Computed values

According to DFT-r2SCAN, ThCr2Si2-type As₂BaRh₂ has a ρλ product along the least favorable axis of 17.2 ×10⁻¹⁶ Ω m².
At the DFT-r2SCAN level, Ag₂In₃NiY₃ in P6̄2m, #189 shows a principal component of the electric field gradient at the silver site of 8.14 ×10²¹ V/m², an asymmetry parameter of the electric field gradient at Ag of 0.00, a principal component of the electric field gradient at the indium site of -4.54 ×10²¹ V/m², an asymmetry parameter of the electric field gradient at In of 0.64, a magnitude of the In quadrupole coupling constant of 84.7 MHz and a highest nuclear quadrupole resonance frequency of indium of 13.6 MHz.
At the r²SCAN+rVV10 shifted to the HSE06 gap level, C10H10S8 in P-1 shows a static refractive index n(0) of 2.01, a high-frequency dielectric constant ε_∞ of 4.05, a refractive index at a wavelength of 589 nm of 2.13, an optical birefringence (λ → ∞) of 0.456, a birefringence at 589 nm of 0.571 and a direct absorption edge (α = 1 μm⁻¹) of 2.68 eV.
According to DFT-r2SCAN, MgO₆PbTe in P3̄1c, #163 has a Pb 6s electron count per atom (filled states) of 0.9, a centre of gravity of the occupied Pb 6s states with respect to the top of the valence band of -7.17 eV, a Pb 6p electron count per atom (filled states) of 0.9, a centre of gravity of the occupied Pb 6p states with respect to the top of the valence band of -3.90 eV, a Te 5s electron count per atom (filled states) of 0.7 and a centre of gravity of the occupied Te 5s states with respect to the top of the valence band of -9.27 eV.
According to DFT-r2SCAN, Hf2ZrFe in Cmcm has a Fermi-level density of states g(E_F) in the presence of SOC of 0.93 per eV per atom and a cohesive energy E_c including the spin-orbit interaction of 5.58 eV/atom.
At the DFT-r2SCAN level, P₂Pd₄SnSr in P4/mmm, #123 shows a lightness (L*) of 74, an a* (CIELAB colour) of 9, a CIELAB yellow-blue coordinate b* of 7 and a chroma (C*_ab) of 12.
At the r²SCAN shifted to the HSE06 gap level, orthorhombic lithium magnesium nitride shows a n_a(589 nm) of 2.19, an index of refraction along b at a wavelength of 589 nm of 2.13 and a RI at 589 nm (along c) of 2.15.
At the DFT-r2SCAN level, NaAsF₆ (sodium hexafluoroarsenate) in Fm3̄m, #225 shows a VB1–VB2 splitting of 0.00 eV.
According to DFT-r2SCAN, CMgTi₂Zr in P4/mmm, #123 has an unscreened free-carrier plasma energy ħω_p of 1.99 eV, a lowest plasmon energy of 9.09 eV, a solar absorptance α_s (opaque) of 48 %, a visible light transmittance of a 10 nm film of 26 % and an average imaginary part of the interband relative permittivity (800–2500 nm) of 25.
At the r²SCAN+rVV10 level, PuS₄Tl₄ in C2/m, #12 shows a depth of the other spin channel's band edge below the valence band maximum of 0.23 eV and an E_CBM(opposite spin) − E_CBM of 1.05 eV.
According to r²SCAN+rVV10, BrRbTe₂Th in P2₁/m, #11 has an average volume per atom of 41.4 Å³/atom.
According to r²SCAN+U, B₄CoF₃KO₆ in P2₁/c, #14 has a molecular-field ordering temperature of 1.3 K and a Curie-Weiss temperature θ_CW of 1.3 K.
At the r²SCAN+rVV10 level, MoSSe₂TeW in P3m1, #156 shows an imaginary part of the interband dielectric function at 0.5 eV of 0.02, an imaginary part of the interband dielectric function at 0.75 eV of 0.08, an imaginary part of the interband dielectric function at 1 eV of 0.29, an imaginary part of the interband dielectric function at 1.25 eV of 1.6, an imaginary part of the interband dielectric function at 1.5 eV of 4.0 and an imaginary part of the interband dielectric function at 2 eV of 8.5.
At the DFT-r2SCAN level, AgAs₄Pt₃Sr₂ in P4̄m2, #115 shows an absorption cross section per unit volume of a small sphere in water from 400 to 700 nm of 26 μm²/μm³ and an absorption cross section per unit volume of a small sphere in water from 700 to 1350 nm of 5.6 μm²/μm³.
At the DFT-r2SCAN level, MgNiAl3 in P21/m shows a ⟨V_Bader⟩(Mg) of 7.4 Å³, a ⟨V_Bader⟩(Ni) of 30.5 Å³ and a ⟨V_Bader⟩(Al) of 14.4 Å³.
According to r²SCAN+rVV10, Na3N in Pm-3m has a compression modulus of 24 GPa.